First-principles data

alpha-quartz SiO2 (P3_221, trigonal), Al–F defect pair (AlSi–FO), charge -1, spin 1/2, about C1 symmetry, nucleus: O with 1 Si at 1.58 Å and 1 Al at 1.73 Å, 3.31 Å from the atom with the most spin
functional: r2SCAN on HSE06 geometries
remark: this charge is never the stable one
quadrupole coupling eQVzz/h of ¹⁷O: -3.84 MHz
net spin on the atom (in its Voronoi cell): 0.041 electrons

monoclinic HfO2, Ru substitutional on Hf (RuHf), charge +2, spin 1, about C1 symmetry, nucleus: O with 1 Ru at 2.02 Å and 3 Hf at 2.19 to 2.31 Å, 2.02 Å from the atom with the most spin
functional: r2SCAN on HSE06 geometries
quadrupole coupling eQVzz/h of ¹⁷O: -6.40 MHz
net spin on the atom (in its Voronoi cell): 0.056 electrons

α-Al2O3 (R-3c, rhombohedral), N–vacancy defect pair (NO–VAl), charge -3, spin 1/2, about C1 symmetry, nucleus: O with 4 Al at 1.84 to 1.99 Å, 2.62 Å from the atom with the most spin
functional: r2SCAN on HSE06 geometries
quadrupole coupling eQVzz/h of ¹⁷O: 2.19 MHz
net spin on the atom (in its Voronoi cell): 0.042 electrons

monoclinic ZrO2, H–H defect pair (H_i–H_i), charge +1, spin 1/2, about C1 symmetry, nucleus: O with 4 Zr at 2.15 to 2.27 Å, 3.87 Å from the atom with the most spin
functional: r2SCAN on HSE06 geometries
remark: this charge is never the stable one
quadrupole coupling eQVzz/h of ¹⁷O: -0.55 MHz
net spin on the atom (in its Voronoi cell): 0.027 electrons